Computed values

reaction Ru(tmm)(CO)3* → Ru(CO)3* + tmm* on Ru(0001) precovered with 1.9 tmm per nm², 1.59 nm² cell, tmm: trimethylenemethane | rev-vdW-DF2 (remark: DFT didn't follow the whole path) | length of the breaking Ru-C bond in the transition state 3.04 Å | magnitude of the TS imaginary frequency with the slab atoms held fixed 157 cm^-1 | Bader charge on the adsorbate in the transition state (net) -1.47 e | ZPE correction to the forward barrier -0.08 eV